Simulation summary

We ran HSE06 hybrid DFT on Hf_{La}-Al_{La} in A-La2O3 (ground-state configuration in each charge state) (remark: not checked against measurements) and found that its formation energy relative to the unstrained crystal at -1.5% hydrostatic volume strain, charge +1, Fermi energy at the valence band edge is -106 meV, its formation energy relative to the unstrained crystal at +1.5% hydrostatic volume strain, charge +1, Fermi energy at the valence band edge is 75 meV, its E_form(ε_biax = -2%) − E_form(ε_biax = 0), (001) plane, q = +1, E_F = E_V is -822 meV, its E_form(ε_biax = +2%) − E_form(ε_biax = 0), (001) plane, q = +1, E_F = E_V is 648 meV, its formation enthalpy change of the defect in charge state +1 with uniaxial loading along [100] to -1% strain, preferred orientation, Fermi energy at the valence-band edge is -43 meV and its formation enthalpy change of the defect in charge state +1 with uniaxial loading along [100] to +1% strain, preferred orientation, Fermi energy at the valence-band edge is 57 meV.
When the point defect Rh_{Ge} in Ge (ground-state configuration in each charge state) is calculated with HSE06 hybrid DFT (remark: the spin is unsure), the formation energy relative to the unstrained crystal at -1.5% hydrostatic volume strain, charge -1, Fermi energy at the valence band edge is -38 meV, the formation energy relative to the unstrained crystal at +1.5% hydrostatic volume strain, charge -1, Fermi energy at the valence band edge is 34 meV, the formation energy relative to the unstrained crystal at -2% biaxial strain in the (001) plane, most stable orientation, defect charge -1, Fermi energy at the valence band edge is -382 meV, the formation energy relative to the unstrained crystal at +2% biaxial strain in the (001) plane, most stable orientation, defect charge -1, Fermi energy at the valence band edge is -271 meV, the formation enthalpy change of the defect in charge state -1 with uniaxial loading along [110] to -1% strain, preferred orientation, Fermi energy at the valence-band edge is -136 meV and the formation enthalpy change of the defect in charge state -1 with uniaxial loading along [110] to +1% strain, preferred orientation, Fermi energy at the valence-band edge is -148 meV.
We ran HSE06 hybrid DFT on Hf_{Al}-Ca_{Al} in AlN (ground-state configuration in each charge state) (remark: not checked against measurements) and found that its formation energy relative to the unstrained crystal at -1.5% hydrostatic volume strain, defect charge 0 is 401 meV, its formation energy relative to the unstrained crystal at +1.5% hydrostatic volume strain, defect charge 0 is -391 meV, its change in defect formation energy at -2% biaxial strain in the (001) plane for charge state 0 is 981 meV, its change in defect formation energy at +2% biaxial strain in the (001) plane for charge state 0 is -1009 meV, its change in defect formation energy at -1% strain under uniaxial stress along [100] for charge state 0, most favorable orientation is 173 meV and its change in defect formation energy at +1% strain under uniaxial stress along [100] for charge state 0, most favorable orientation is -183 meV.
We ran HSE06 hybrid DFT on S on O's site next to interstitial H in monoclinic HfO2 in P21/c (in its lowest form at each charge) (remark: not checked against measurements) and found that its formation energy relative to the unstrained crystal at -1.5% hydrostatic volume strain, charge +3, Fermi energy at the valence band edge is 168 meV, its formation energy relative to the unstrained crystal at +1.5% hydrostatic volume strain, charge +3, Fermi energy at the valence band edge is -214 meV, its E_form(ε_biax = -2%) − E_form(ε_biax = 0), (001) plane, q = +3, E_F = E_V is 310 meV, its E_form(ε_biax = +2%) − E_form(ε_biax = 0), (001) plane, q = +3, E_F = E_V is -455 meV, its formation energy change ΔE_form at the VBM for defect charge +3 (uniaxial stress ∥ [100], -1% strain) is -3 meV and its formation energy change ΔE_form at the VBM for defect charge +3 (uniaxial stress ∥ [100], +1% strain) is -10 meV.
When La_{Al}-Ga_{Al} in α-Al2O3 in #167 (ground-state configuration in each charge state) is calculated with HSE06 hybrid DFT (remark: not checked against measurements), the formation energy relative to the unstrained crystal at -1.5% hydrostatic volume strain, defect charge 0 is 510 meV, the formation energy relative to the unstrained crystal at +1.5% hydrostatic volume strain, defect charge 0 is -497 meV, the change in defect formation energy at -2% biaxial strain in the (001) plane for charge state 0 is 1438 meV, the change in defect formation energy at +2% biaxial strain in the (001) plane for charge state 0 is -1337 meV, the change in defect formation energy at -1% strain under uniaxial stress along [100] for charge state 0, most favorable orientation is 242 meV and the change in defect formation energy at +1% strain under uniaxial stress along [100] for charge state 0, most favorable orientation is -245 meV.
We ran HSE06 hybrid DFT on the point defect C_{i} in GaAs (ground-state configuration in each charge state) (remark: the spin is unsure) and found that its formation energy relative to the unstrained crystal at -1.5% hydrostatic volume strain, defect charge 0 is 97 meV, its formation energy relative to the unstrained crystal at +1.5% hydrostatic volume strain, defect charge 0 is -94 meV, its change in defect formation energy at -2% biaxial strain in the (001) plane, most favorable orientation, charge state 0 is -86 meV, its change in defect formation energy at +2% biaxial strain in the (001) plane, most favorable orientation, charge state 0 is -253 meV, its change in defect formation energy at -1% strain under uniaxial stress along [110] for charge state 0, most favorable orientation is -59 meV and its change in defect formation energy at +1% strain under uniaxial stress along [110] for charge state 0, most favorable orientation is -64 meV.
We ran HSE06 hybrid DFT on N_{Si}-Au_{Si} in Si (ground-state configuration in each charge state) and found that its formation energy relative to the unstrained crystal at -1.5% hydrostatic volume strain, charge +1, Fermi energy at the valence band edge is -179 meV, its formation energy relative to the unstrained crystal at +1.5% hydrostatic volume strain, charge +1, Fermi energy at the valence band edge is 159 meV, its formation energy relative to the unstrained crystal at -2% biaxial strain in the (001) plane, most stable orientation, defect charge +1, Fermi energy at the valence band edge is -368 meV, its formation energy relative to the unstrained crystal at +2% biaxial strain in the (001) plane, most stable orientation, defect charge +1, Fermi energy at the valence band edge is 301 meV, its formation enthalpy change of the defect in charge state +1 with uniaxial loading along [110] to -1% strain, preferred orientation, Fermi energy at the valence-band edge is -119 meV and its formation enthalpy change of the defect in charge state +1 with uniaxial loading along [110] to +1% strain, preferred orientation, Fermi energy at the valence-band edge is 28 meV.
We ran HSE06 hybrid DFT on H_{i}-Sr_{La} in rhombohedral LaAlO3 (ground-state configuration in each charge state) (remark: rough, as the host's stress is far from linear; the pair may not be bound; not checked against measurements) and found that its formation energy relative to the unstrained crystal at -1.5% hydrostatic volume strain, charge -2, Fermi energy at the valence band edge is 131 meV, its formation energy relative to the unstrained crystal at +1.5% hydrostatic volume strain, charge -2, Fermi energy at the valence band edge is -132 meV and its formation enthalpy change of the defect in charge state -2 with uniaxial loading along [100] to -1% strain, preferred orientation, Fermi energy at the valence-band edge is -198 meV.
We ran HSE06 hybrid DFT on Ca on Ga's site next to Zr on Ga's site in β-Ga2O3 in C2/m (in its lowest form at each charge) (remark: not checked against measurements) and found that its formation energy relative to the unstrained crystal at -1.5% hydrostatic volume strain, defect charge 0 is 359 meV, its formation energy relative to the unstrained crystal at +1.5% hydrostatic volume strain, defect charge 0 is -353 meV, its change in defect formation energy at -2% biaxial strain in the (001) plane for charge state 0 is 679 meV, its change in defect formation energy at +2% biaxial strain in the (001) plane for charge state 0 is -706 meV, its change in defect formation energy at -1% strain under uniaxial stress along [100], charge state 0 is 77 meV and its change in defect formation energy at +1% strain under uniaxial stress along [100], charge state 0 is -76 meV.
We ran HSE06 hybrid DFT on P_{Si}-C_{Si} in 4H-SiC in #186 (ground-state configuration in each charge state) (remark: not checked against measurements) and found that its formation energy relative to the unstrained crystal at -1.5% hydrostatic volume strain, charge +1, Fermi energy at the valence band edge is -279 meV, its formation energy relative to the unstrained crystal at +1.5% hydrostatic volume strain, charge +1, Fermi energy at the valence band edge is 270 meV, its E_form(ε_biax = -2%) − E_form(ε_biax = 0), (001) plane, q = +1, E_F = E_V is -623 meV, its E_form(ε_biax = +2%) − E_form(ε_biax = 0), (001) plane, q = +1, E_F = E_V is 721 meV, its formation enthalpy change of the defect in charge state +1 with uniaxial loading along [100] to -1% strain, preferred orientation, Fermi energy at the valence-band edge is -77 meV and its formation enthalpy change of the defect in charge state +1 with uniaxial loading along [100] to +1% strain, preferred orientation, Fermi energy at the valence-band edge is 159 meV.
When Zn on In's site next to Zr on In's site in bixbyite In2O3 in Ia-3 (in its lowest form at each charge) is calculated with HSE06 hybrid DFT (remark: the supercell may bias an open shell's anisotropy; not checked against measurements), the formation energy relative to the unstrained crystal at -1.5% hydrostatic volume strain, charge +1, Fermi energy at the valence band edge is -53 meV, the formation energy relative to the unstrained crystal at +1.5% hydrostatic volume strain, charge +1, Fermi energy at the valence band edge is 47 meV, the formation energy relative to the unstrained crystal at -2% biaxial strain in the (001) plane, most stable orientation, defect charge +1, Fermi energy at the valence band edge is -140 meV, the formation energy relative to the unstrained crystal at +2% biaxial strain in the (001) plane, most stable orientation, defect charge +1, Fermi energy at the valence band edge is 31 meV, the formation enthalpy change of the defect in charge state +1 with uniaxial loading along [110] to -1% strain, preferred orientation, Fermi energy at the valence-band edge is -32 meV and the formation enthalpy change of the defect in charge state +1 with uniaxial loading along [110] to +1% strain, preferred orientation, Fermi energy at the valence-band edge is 2 meV.
When Mg_{Si}-C_{Si} in quartz (SiO2) in #154 (ground-state configuration in each charge state) is calculated with HSE06 hybrid DFT (remark: the supercell may bias an open shell's anisotropy; not checked against measurements), the formation energy relative to the unstrained crystal at -1.5% hydrostatic volume strain, charge -1, Fermi energy at the valence band edge is 46 meV, the formation energy relative to the unstrained crystal at +1.5% hydrostatic volume strain, charge -1, Fermi energy at the valence band edge is -49 meV, the E_form(ε_biax = -2%) − E_form(ε_biax = 0), (001) plane, q = -1, E_F = E_V is 150 meV, the E_form(ε_biax = +2%) − E_form(ε_biax = 0), (001) plane, q = -1, E_F = E_V is -194 meV, the formation enthalpy change of the defect in charge state -1 with uniaxial loading along [100] to -1% strain, preferred orientation, Fermi energy at the valence-band edge is 16 meV and the formation enthalpy change of the defect in charge state -1 with uniaxial loading along [100] to +1% strain, preferred orientation, Fermi energy at the valence-band edge is -73 meV.
When Mg on Ga's site next to P on N's site in wurtzite GaN in P63mc (in its lowest form at each charge) is calculated with HSE06 hybrid DFT (remark: the pair may not be bound; not checked against measurements), the formation energy relative to the unstrained crystal at -1.5% hydrostatic volume strain, charge -1, Fermi energy at the valence band edge is 316 meV, the formation energy relative to the unstrained crystal at +1.5% hydrostatic volume strain, charge -1, Fermi energy at the valence band edge is -311 meV, the E_form(ε_biax = -2%) − E_form(ε_biax = 0), (001) plane, q = -1, E_F = E_V is 639 meV, the E_form(ε_biax = +2%) − E_form(ε_biax = 0), (001) plane, q = -1, E_F = E_V is -790 meV, the formation energy change ΔE_form at the VBM for defect charge -1 (uniaxial stress ∥ [100], -1% strain) is 70 meV and the formation energy change ΔE_form at the VBM for defect charge -1 (uniaxial stress ∥ [100], +1% strain) is -149 meV.
We ran HSE06 hybrid DFT on V_{Sb}-Ga_{Sb} in GaSb (ground-state configuration in each charge state) (remark: not checked against measurements) and found that its formation energy relative to the unstrained crystal at -1.5% hydrostatic volume strain, defect charge 0 is -118 meV and its formation energy relative to the unstrained crystal at +1.5% hydrostatic volume strain, defect charge 0 is 95 meV.
We ran HSE06 hybrid DFT on H_{i}-Ag_{Zn} in zinc blende ZnS (ground-state configuration in each charge state) (remark: not checked against measurements) and found that its formation energy relative to the unstrained crystal at -1.5% hydrostatic volume strain, defect charge 0 is 114 meV, its formation energy relative to the unstrained crystal at +1.5% hydrostatic volume strain, defect charge 0 is -112 meV, its change in defect formation energy at -2% biaxial strain in the (001) plane, most favorable orientation, charge state 0 is 113 meV, its change in defect formation energy at +2% biaxial strain in the (001) plane, most favorable orientation, charge state 0 is -132 meV, its change in defect formation energy at -1% strain under uniaxial stress along [110] for charge state 0, most favorable orientation is 26 meV and its change in defect formation energy at +1% strain under uniaxial stress along [110] for charge state 0, most favorable orientation is -35 meV.
When Zr_{Y}-Ca_{Y} in cubic Y2O3 in #206 (ground-state configuration in each charge state) is calculated with HSE06 hybrid DFT (remark: the supercell may bias an open shell's anisotropy; not checked against measurements), the formation energy relative to the unstrained crystal at -1.5% hydrostatic volume strain, charge -1, Fermi energy at the valence band edge is -36 meV, the formation energy relative to the unstrained crystal at +1.5% hydrostatic volume strain, charge -1, Fermi energy at the valence band edge is 32 meV, the formation energy relative to the unstrained crystal at -2% biaxial strain in the (001) plane, most stable orientation, defect charge -1, Fermi energy at the valence band edge is -108 meV, the formation energy relative to the unstrained crystal at +2% biaxial strain in the (001) plane, most stable orientation, defect charge -1, Fermi energy at the valence band edge is -37 meV, the formation enthalpy change of the defect in charge state -1 with uniaxial loading along [110] to -1% strain, preferred orientation, Fermi energy at the valence-band edge is -36 meV and the formation enthalpy change of the defect in charge state -1 with uniaxial loading along [110] to +1% strain, preferred orientation, Fermi energy at the valence-band edge is -20 meV.
We ran HSE06 hybrid DFT on Te on O's site in wurtzite ZnO in P63mc (in its lowest form at each charge) (remark: not checked against measurements) and found that its formation energy relative to the unstrained crystal at -1.5% hydrostatic volume strain, charge +1, Fermi energy at the valence band edge is 309 meV, its formation energy relative to the unstrained crystal at +1.5% hydrostatic volume strain, charge +1, Fermi energy at the valence band edge is -300 meV, its E_form(ε_biax = -2%) − E_form(ε_biax = 0), (001) plane, q = +1, E_F = E_V is 415 meV, its E_form(ε_biax = +2%) − E_form(ε_biax = 0), (001) plane, q = +1, E_F = E_V is -580 meV, its formation energy change ΔE_form at the VBM for defect charge +1 (uniaxial stress ∥ [100], -1% strain) is 95 meV and its formation energy change ΔE_form at the VBM for defect charge +1 (uniaxial stress ∥ [100], +1% strain) is -67 meV.
We ran HSE06 hybrid DFT on As on B's site next to As on B's site in cubic BAs in F-43m (in its lowest form at each charge) (remark: the spin is unsure; the pair may not be bound; not checked against measurements) and found that its formation energy relative to the unstrained crystal at -1.5% hydrostatic volume strain, charge +2, Fermi energy at the valence band edge is 481 meV, its formation energy relative to the unstrained crystal at +1.5% hydrostatic volume strain, charge +2, Fermi energy at the valence band edge is -468 meV, its formation energy relative to the unstrained crystal at -2% biaxial strain in the (001) plane, most stable orientation, defect charge +2, Fermi energy at the valence band edge is 1046 meV, its formation energy relative to the unstrained crystal at +2% biaxial strain in the (001) plane, most stable orientation, defect charge +2, Fermi energy at the valence band edge is -648 meV, its formation enthalpy change of the defect in charge state +2 with uniaxial loading along [110] to -1% strain, preferred orientation, Fermi energy at the valence-band edge is 332 meV and its formation enthalpy change of the defect in charge state +2 with uniaxial loading along [110] to +1% strain, preferred orientation, Fermi energy at the valence-band edge is -188 meV.
We ran HSE06 hybrid DFT on Y_{Ge}-Al_{Ge} in quartz-type GeO2 (ground-state configuration in each charge state) (remark: not checked against measurements) and found that its formation energy relative to the unstrained crystal at -1.5% hydrostatic volume strain, defect charge 0 is 54 meV, its formation energy relative to the unstrained crystal at +1.5% hydrostatic volume strain, defect charge 0 is -51 meV, its change in defect formation energy at -2% biaxial strain in the (001) plane for charge state 0 is 241 meV, its change in defect formation energy at +2% biaxial strain in the (001) plane for charge state 0 is -238 meV, its change in defect formation energy at -1% strain under uniaxial stress along [100] for charge state 0, most favorable orientation is -18 meV and its change in defect formation energy at +1% strain under uniaxial stress along [100] for charge state 0, most favorable orientation is -109 meV.